r2SCAN with semicore states predicts that an O atom (bonded to 3 In and 1 Zn at 1.96 to 2.47 Å) in amorphous InGaZnO_x (In/Ga/Zn molar ratio 3/1/2) (defect-free quenched configuration #7) (remark: such values missed their lab check; a learned potential made the glass) has a ¹⁷O C_Q of 3.42 MHz.
LAK on r2SCAN geometries gives an O atom (bonded to 2 Ga and 1 Zn; 2.62 Å from the defect) at interstitial H (charge -1; as H on metal; nearest metals Zn at 1.6 Å, Ga at 2.4 Å, Ga at 2.6 Å, Zn at 3.3 Å and Zn at 3.4 Å) in a-InGaZnO4 obtained at a quenching rate of 270 K ps⁻¹ (remark: such values missed their lab check; a learned potential made the glass; usually not the lowest form at this charge; includes a lasting rearrangement of the glass) a ¹⁷O C_Q of 4.97 MHz.
LAK on r2SCAN geometries predicts that an O atom (neighbours Ga at 1.88 Å (which has 5 O), Ga at 1.94 Å (5 O), Ga at 1.96 Å (5 O); 2.52 Å from the defect) at interstitial H (charge -1; as H on metal; nearest metals Ga at 1.6 Å, Ga at 2.1 Å, Ga at 2.8 Å, Ga at 2.8 Å and Ga at 3.5 Å) in glassy Ga2O3 (remark: such values missed their lab check; a learned potential made the glass; usually not the lowest form at this charge) has a ¹⁷O C_Q of 3.95 MHz and a η (EFG) of 0.42.
HSE06 on r2SCAN geometries gives an O atom (bonded to 3 In; 2.72 Å from the defect) at an O vacancy (charge +2; the missing O was bonded to 4 In; nearest metals In at 2.1 Å, In at 2.5 Å, In at 2.6 Å, In at 2.7 Å and Zn at 3.6 Å) in amorphous InGaZnO_x (In/Ga/Zn molar ratio 2/1/1) (remark: such values missed their lab check; a learned potential made the glass) a ¹⁷O C_Q of 6.13 MHz.
r2SCAN with semicore states gives an O atom (bonded to 2 In and 1 Ga at 1.85 to 2.26 Å) in amorphous InGaO_x (In/Ga = 3/1) (defect-free quenched configuration #3) (remark: such values missed their lab check; a learned potential made the glass) a ¹⁷O C_Q of -3.01 MHz.
r2SCAN meta-GGA predicts that an O atom (bonded to 4 Zn; 3.81 Å from the defect) at an O vacancy (charge 0; the missing O was bonded to 4 Zn; nearest metals Zn at 1.5 Å, Zn at 1.6 Å, Zn at 2.3 Å, Zn at 2.4 Å and Zn at 3.6 Å) in amorphous GaZnO_x (Ga/Zn = 1/5) (remark: such values missed their lab check; a learned potential made the glass) has a ¹⁷O C_Q of -3.68 MHz and a η (EFG) of 0.33.
HSE06 on r2SCAN geometries gives an O atom (bonded to 4 Zn at 1.91 to 2.04 Å) in amorphous InZnO_x (In/Zn = 1/3) (defect-free quenched configuration #1) (remark: such values missed their lab check; a learned potential made the glass; the sign means little, as η is near 1) a ¹⁷O C_Q of 2.10 MHz.
r2SCAN with semicore states predicts that an O atom (bonded to 2 In and 1 Ga at 1.87 to 2.23 Å) in amorphous InGaZnO_x (In/Ga/Zn molar ratio 5/1/3) (defect-free quenched configuration #1) (remark: such values missed their lab check; a learned potential made the glass) has a ¹⁷O C_Q of 3.66 MHz.
LAK on r2SCAN geometries predicts that an O atom (bonded to 2 Ga and 2 Zn; 3.18 Å from the defect) at interstitial H (charge -1; as H on metal; nearest metals Ga at 1.7 Å, Ga at 2.0 Å, Ga at 2.5 Å, Zn at 2.9 Å and Ga at 3.1 Å) in amorphous GaZnO_x (Ga/Zn = 5/1) (remark: such values missed their lab check; a learned potential made the glass; usually not the lowest form at this charge) has a ¹⁷O C_Q of -4.30 MHz.
LAK on r2SCAN geometries predicts that an O atom (bonded to 1 In and 2 Ga; 3.28 Å from the defect) at interstitial H (charge +1; as a hydroxyl; nearest metals Ga at 2.4 Å, Ga at 2.5 Å, Ga at 2.8 Å, Ga at 2.8 Å and In at 3.2 Å) in amorphous InGaZnO_x (In/Ga/Zn molar ratio 2/3/1) (remark: such values missed their lab check; a learned potential made the glass) has a ¹⁷O C_Q of 4.70 MHz.
LAK on r2SCAN geometries gives an O atom (bonded to 1 In, 2 Ga and 1 Zn; 3.35 Å from the defect) at interstitial H (charge +1; as a hydroxyl; nearest metals Zn at 2.5 Å, In at 2.7 Å, In at 2.7 Å, In at 2.7 Å and Zn at 2.9 Å) in amorphous InGaZnO_x (In/Ga/Zn molar ratio 2/1/3) (remark: such values missed their lab check; a learned potential made the glass; includes a lasting rearrangement of the glass) a ¹⁷O C_Q of 2.27 MHz.
LAK on r2SCAN geometries gives an O atom (bonded to 1 In, 1 Ga and 2 Zn at 2.01 to 2.21 Å) in amorphous InGaZnO_x (In/Ga/Zn molar ratio 1/3/2) (defect-free quenched configuration #4) (remark: such values missed their lab check; a learned potential made the glass) a ¹⁷O C_Q of -2.21 MHz.
r2SCAN with semicore states gives an O atom (bonded to 2 Ga and 2 Zn at 1.86 to 2.23 Å) in amorphous GaZnO_x (Ga/Zn = 1/1) (defect-free quenched configuration #1) (remark: such values missed their lab check; a learned potential made the glass) a ¹⁷O C_Q of 4.33 MHz.
LAK on r2SCAN geometries predicts that an O atom (bonded to 1 In, 1 Ga and 2 Zn at 1.86 to 2.20 Å) in amorphous InGaZnO_x (In/Ga/Zn molar ratio 1/4/1) (defect-free quenched configuration #2) (remark: such values missed their lab check; a learned potential made the glass) has a ¹⁷O C_Q of -2.92 MHz.
r2SCAN meta-GGA gives an O atom (bonded to 2 Ga and 1 Zn; 3.44 Å from the defect) at an O vacancy (charge 0; the missing O was bonded to 1 In, 1 Ga and 2 Zn; nearest metals Zn at 1.8 Å, Ga at 2.1 Å, In at 2.5 Å, Zn at 2.6 Å and Zn at 2.9 Å) in amorphous InGaZnO_x (In/Ga/Zn molar ratio 1/1/2) (remark: such values missed their lab check; a learned potential made the glass) a ¹⁷O C_Q of 4.85 MHz and a η (EFG) of 0.29.
HSE06 on r2SCAN geometries gives an O atom (bonded to 1 In and 3 Zn; 3.56 Å from the defect) at interstitial H (charge -1; as a hydroxyl; nearest metals Zn at 2.2 Å, Zn at 2.4 Å, Zn at 2.4 Å, Ga at 2.6 Å and In at 2.9 Å) in amorphous InGaZnO_x (In/Ga/Zn molar ratio 1/1/4) (remark: such values missed their lab check; a learned potential made the glass; it may ionize in a larger cell; metals trap two of the electrons, and in HSE06 such forms are almost never as stable as charge +1) a ¹⁷O C_Q of -2.57 MHz.
LAK on r2SCAN geometries predicts that an O atom (bonded to 1 In, 1 Ga and 1 Zn; 2.82 Å from the defect) at an O vacancy holding two H (charge +2; as one H on metal and a hydroxyl; the missing O was bonded to 1 In, 1 Ga and 2 Zn; nearest metals Ga at 1.8 Å, Zn at 2.1 Å, In at 2.5 Å, Zn at 2.9 Å and Zn at 3.5 Å) in amorphous InGaZnO_x (In/Ga/Zn molar ratio 4/2/3) (remark: such values missed their lab check; a learned potential made the glass) has a ¹⁷O C_Q of 4.70 MHz.
LAK on r2SCAN geometries predicts that an O atom (bonded to 3 In and 1 Ga; 2.85 Å from the defect) at interstitial H (charge -1; as H on metal; nearest metals Ga at 1.7 Å, In at 2.0 Å, Ga at 3.3 Å, In at 3.3 Å and In at 3.4 Å) in amorphous InGaO_x (In/Ga = 1/1) (remark: such values missed their lab check; a learned potential made the glass; usually not the lowest form at this charge) has a ¹⁷O C_Q of 2.20 MHz.
HSE06 on r2SCAN geometries predicts that an O atom (neighbours In at 2.08 Å (which has 5 O), In at 2.12 Å (5 O), In at 2.24 Å (6 O), In at 2.27 Å (6 O); 3.43 Å from the defect) at an O vacancy (charge +2; the missing O was bonded to 4 In; nearest metals In at 2.3 Å, In at 2.5 Å, In at 2.6 Å, In at 2.7 Å and Zn at 3.2 Å) in amorphous InZnO_x (In/Zn = 5/1) (remark: such values missed their lab check; a learned potential made the glass) has a ¹⁷O C_Q of 3.87 MHz and a η (EFG) of 0.83.
HSE06 on r2SCAN geometries gives an O atom (bonded to 1 In, 1 Ga and 1 Zn; 2.71 Å from the defect) at interstitial H (charge +1; as a hydroxyl; nearest metals Zn at 2.5 Å, In at 2.5 Å, Zn at 2.8 Å, In at 2.8 Å and Zn at 2.8 Å) in amorphous InGaZnO_x (In/Ga/Zn molar ratio 1/3/6) (remark: such values missed their lab check; a learned potential made the glass) a ¹⁷O C_Q of 4.59 MHz.